| Compound | Space group | Functional | Result |
|---|---|---|---|
| V2MoAl | Ama2 | PET-OMAD-S (machine-learned potential) | Voigt–Reuss–Hill shear modulus 71.56 GPa; modulus of elasticity (Hill average) 189.0 GPa; Poisson's ratio from the Hill-averaged bulk and shear moduli 0.321; polycrystalline longitudinal sound velocity 6.345 km/s; transverse wave speed cT in a polycrystalline solid 3.259 km/s; elastic-constant Debye temperature TD 452.5 K |
| ordered Mo0.5W1.5OsTe4 | P1 | PET-OMAD-S (machine-learned potential) | Voigt–Reuss–Hill shear modulus 25.86 GPa; modulus of elasticity (Hill average) 65.40 GPa; max. Γ phonon freq. (computed cell) 264.3 cm-1; mixing enthalpy with respect to P-1 Mo2OsTe4 and P-1 W2OsTe4 -0.764 meV/atom; Poisson's ratio from the Hill-averaged bulk and shear moduli 0.264; polycrystalline longitudinal sound velocity 2.872 km/s |
| V3Pd6CuAg2 | Cmmm | PET-MAD-S 1.6 (machine-learned potential) | Voigt–Reuss–Hill shear modulus 59.55 GPa; modulus of elasticity (Hill average) 157.5 GPa; max. Γ phonon freq. (computed cell) 262.9 cm-1; mixing enthalpy with respect to P4/mmm VPd2Ag and P4/mmm VPd2Cu 10.44 meV/atom; Poisson's ratio from the Hill-averaged bulk and shear moduli 0.323; polycrystalline longitudinal sound velocity 4.739 km/s |
| SrWO4 | P2/c | DFT (PBEsol) | Voigt–Reuss–Hill shear modulus 38.45 GPa; modulus of elasticity (Hill average) 100.6 GPa; Poisson's ratio from the Hill-averaged bulk and shear moduli 0.309; polycrystalline longitudinal sound velocity 4.535 km/s; transverse wave speed cT in a polycrystalline solid 2.386 km/s; elastic-constant Debye temperature TD 331.6 K |
| MgHf2Ni4Al | P-3m1 | SevenNet-l3i5 (machine-learned potential) | Voigt–Reuss–Hill shear modulus 42.37 GPa; modulus of elasticity (Hill average) 116.4 GPa; second-order elastic constant C11 204.6 GPa; second-order elastic constant C12 127.1 GPa; second-order elastic constant C13 120.5 GPa; second-order elastic constant C33 233.6 GPa |
| V2Mo2C3 | C2/m | PET-MAD-S 1.6 (machine-learned potential) | Voigt–Reuss–Hill shear modulus 146.9 GPa; modulus of elasticity (Hill average) 365.6 GPa; Poisson's ratio from the Hill-averaged bulk and shear moduli 0.244; polycrystalline longitudinal sound velocity 7.685 km/s; transverse wave speed cT in a polycrystalline solid 4.471 km/s; elastic-constant Debye temperature TD 671.3 K |
| ZrTaCSn | P-3m1 | PET-OMAD-S (machine-learned potential) | Voigt–Reuss–Hill shear modulus 77.50 GPa; modulus of elasticity (Hill average) 197.7 GPa; second-order elastic constant C11 229.6 GPa; second-order elastic constant C12 86.95 GPa; second-order elastic constant C13 113.0 GPa; second-order elastic constant C33 237.8 GPa |
| ordered In0.8Al0.2P0.8Sb0.2 | Imm2 | DFT (PBEsol) | Voigt–Reuss–Hill shear modulus 30.12 GPa; modulus of elasticity (Hill average) 78.14 GPa; Poisson's ratio from the Hill-averaged bulk and shear moduli 0.297; Vickers hardness HV from an empirical formula 4.549 GPa; polycrystalline longitudinal sound velocity 4.714 km/s |
| Zr2CoGe | P21/m | MACE-MPA-0 (machine-learned potential) | Voigt–Reuss–Hill shear modulus 42.97 GPa; modulus of elasticity (Hill average) 115.6 GPa; Poisson's ratio from the Hill-averaged bulk and shear moduli 0.345; polycrystalline longitudinal sound velocity 5.015 km/s; transverse wave speed cT in a polycrystalline solid 2.438 km/s; elastic-constant Debye temperature TD 311.0 K |
| ordered Ba0.75Sr0.25Se0.75Te0.25 | Pmmm | MACE-MPA-0 (machine-learned potential) | Voigt–Reuss–Hill shear modulus 22.90 GPa; modulus of elasticity (Hill average) 57.32 GPa; max. Γ phonon freq. (computed cell) 129.3 cm-1; mixing enthalpy with respect to Pmmm Ba4Se3Te and Pmmm Sr4Se3Te 11.38 meV/atom; Poisson's ratio from the Hill-averaged bulk and shear moduli 0.252; polycrystalline longitudinal sound velocity 3.796 km/s |
| Na2ScSbSeS3 | Pm | PET-OMat-S+D3(BJ) (machine-learned potential) | Voigt–Reuss–Hill shear modulus 32.10 GPa; modulus of elasticity (Hill average) 79.16 GPa; max. Γ phonon freq. (computed cell) 294.2 cm-1; mixing enthalpy with respect to P2/m Na2ScSbSe4 and P2/m Na2ScSbS4 6.104 meV/atom; Poisson's ratio from the Hill-averaged bulk and shear moduli 0.233; polycrystalline longitudinal sound velocity 4.958 km/s |
| Sc5N4 | R-3m | PET-OMAD-S (machine-learned potential) | Voigt–Reuss–Hill shear modulus 82.70 GPa; modulus of elasticity (Hill average) 209.8 GPa; second-order elastic constant C11 326.0 GPa; second-order elastic constant C12 77.68 GPa; second-order elastic constant C13 68.00 GPa; second-order elastic constant C33 284.2 GPa |
| TiRhP | F-43m | DFT (r2SCAN) | Voigt–Reuss–Hill shear modulus 65.70 GPa; modulus of elasticity (Hill average) 176.2 GPa; second-order elastic constant C11 241.4 GPa; second-order elastic constant C12 156.4 GPa; second-order elastic constant C44 87.94 GPa; Poisson's ratio from the Hill-averaged bulk and shear moduli 0.341 |
| ordered Zn0.75Hg0.25S0.25Se0.25Te0.5 | Fmm2 | Stillinger-Weber (force field) | Voigt–Reuss–Hill shear modulus 25.90 GPa; modulus of elasticity (Hill average) 68.86 GPa; max. Γ phonon freq. (computed cell) 412.4 cm-1; mixing enthalpy with respect to P-4m2 Zn4SSeTe2 and P-4m2 Hg4SSeTe2 7.029 meV/atom; Poisson's ratio from the Hill-averaged bulk and shear moduli 0.330; polycrystalline longitudinal sound velocity 4.092 km/s |
| W4Co8Ni3Pt | I4/mmm | MACE-MPA-0 (machine-learned potential) | Voigt–Reuss–Hill shear modulus 138.5 GPa; modulus of elasticity (Hill average) 353.5 GPa; max. Γ phonon freq. (computed cell) 278.4 cm-1; mixing enthalpy with respect to P4/mmm WCo2Pt and P4/mmm WCo2Ni 5.492 meV/atom; Poisson's ratio from the Hill-averaged bulk and shear moduli 0.276; polycrystalline longitudinal sound velocity 5.739 km/s |
| Sn4GeTe5 | R-3m | PET-MAD-S 1.6 (machine-learned potential) | Voigt–Reuss–Hill shear modulus 22.90 GPa; modulus of elasticity (Hill average) 57.42 GPa; second-order elastic constant C11 67.87 GPa; second-order elastic constant C12 17.10 GPa; second-order elastic constant C13 30.44 GPa; second-order elastic constant C33 58.00 GPa |
| RbTlI2 | R3m | MACE-MPA-0 (machine-learned potential) | Voigt–Reuss–Hill shear modulus 5.24 GPa; modulus of elasticity (Hill average) 13.66 GPa; second-order elastic constant C11 16.96 GPa; second-order elastic constant C12 8.25 GPa; second-order elastic constant C13 8.46 GPa; second-order elastic constant C33 19.71 GPa |
| ordered Cd0.5Zn0.5Te | I-42d | Stillinger-Weber (force field) | Voigt–Reuss–Hill shear modulus 20.31 GPa; modulus of elasticity (Hill average) 53.39 GPa; second-order elastic constant C11 68.77 GPa; second-order elastic constant C12 35.03 GPa; second-order elastic constant C13 38.07 GPa; second-order elastic constant C33 71.01 GPa |
| Ga6PAs5 | C2 | PET-OMat-S (machine-learned potential) | Voigt–Reuss–Hill shear modulus 40.15 GPa; modulus of elasticity (Hill average) 99.12 GPa; Poisson's ratio from the Hill-averaged bulk and shear moduli 0.234; Vickers hardness HV from an empirical formula 6.062 GPa; polycrystalline longitudinal sound velocity 4.864 km/s; transverse wave speed cT in a polycrystalline solid 2.864 km/s |
| Ru2O5 | C2/m | MACE-MPA-0 (machine-learned potential) | Voigt–Reuss–Hill shear modulus 27.33 GPa; modulus of elasticity (Hill average) 74.41 GPa; Poisson's ratio from the Hill-averaged bulk and shear moduli 0.361; polycrystalline longitudinal sound velocity 5.010 km/s; transverse wave speed cT in a polycrystalline solid 2.336 km/s; elastic-constant Debye temperature TD 330.0 K |
| Sc2SiGeO7 | P21 | rigid-ion Morse (force field) | Voigt–Reuss–Hill shear modulus 72.95 GPa; modulus of elasticity (Hill average) 187.0 GPa; max. Γ phonon freq. (computed cell) 1076 cm-1; mixing enthalpy with respect to P21/c Sc2Si2O7 and P21/c Sc2Ge2O7 4.598 meV/atom; Poisson's ratio from the Hill-averaged bulk and shear moduli 0.282; polycrystalline longitudinal sound velocity 7.944 km/s |
| Sc5CN4 | I4/m | PET-OMAD-S (machine-learned potential) | Voigt–Reuss–Hill shear modulus 134.9 GPa; modulus of elasticity (Hill average) 327.8 GPa; second-order elastic constant C11 377.4 GPa; second-order elastic constant C12 98.98 GPa; second-order elastic constant C13 97.63 GPa; second-order elastic constant C33 381.8 GPa |
| Fe12Pd3Pt | Im-3m | EAM (force field) | Voigt–Reuss–Hill shear modulus 45.04 GPa; modulus of elasticity (Hill average) 122.3 GPa; max. Γ phonon freq. (computed cell) 251.9 cm-1; mixing enthalpy with respect to Pm-3m Fe3Pt and Pm-3m Fe3Pd 7.891 meV/atom; Poisson's ratio from the Hill-averaged bulk and shear moduli 0.358 |
| Ba2Cd2Se3SO16 | P1 | MACE-MPA-0 (machine-learned potential) | Voigt–Reuss–Hill shear modulus 20.52 GPa; modulus of elasticity (Hill average) 52.60 GPa; max. Γ phonon freq. (computed cell) 1029 cm-1; mixing enthalpy with respect to R-3 BaCdS2O8 and R-3 BaCdSe2O8 1.173 meV/atom; Poisson's ratio from the Hill-averaged bulk and shear moduli 0.282; polycrystalline longitudinal sound velocity 3.802 km/s |